Crystal; System; Functional; Remark; s contribution to the local spin moment in the PAW sphere [electrons]; p-orbital spin population in the atom's PAW sphere [electrons]; Atomic d spin population ρd within the PAW radius [electrons]
amorphous InGaZnO4 cooled from the melt at 3 K/ps; "Ga atom (neighbours O at 1.78, 1.80 and 1.82 Å; nearest metal Ga at 2.55 Å; 1.87 Å from the defect) at an O vacancy (charge +1; the missing O was bonded to 3 Ga; nearest metals Ga at 1.9 Å, Ga at 1.9 Å, Ga at 2.2 Å, Ga at 2.9 Å and Zn at 3.4 Å)"; HSE06 on r2SCAN geometries; "a learned potential made the glass; this form is never the stable one in HSE06"; 0.017; 0.065; 0.030